We ran PBEsol on HSE06 geometries on Ta on the Si site (Ta_Si) in zinc-blende SiGe [F-43m] (an ordered alloy, charge 0, spin 1/2, about D2d symmetry, nucleus: Si with 4 Ge at 2.40 Å, 3.95 Å from the atom with the most spin, mean of 4 alike) (remark: the isotropic part lacks core polarization) and found that its isotropic ²⁹Si hyperfine coupling a is -0.83 MHz and its axial ²⁹Si hyperfine coupling b (A∥ = a + 2b) is 0.33 MHz.